DFT results

HfO2 (Pca21), Si on Hf's site next to interstitial H, charge 0, spin 1/2, about C1 symmetry, nucleus: Hf with 7 O at 2.09 to 2.28 Å, 3.29 Å from the atom with the most spin by PBEsol on HSE06 geometries (remark: this charge is never the stable one; the electron may be partly the host's own; the isotropic part lacks core polarization) => ¹⁷⁷Hf Fermi contact hyperfine interaction 9.28 MHz, axial part (A∥ − A_iso)/2 of the ¹⁷⁷Hf hyperfine tensor 0.74 MHz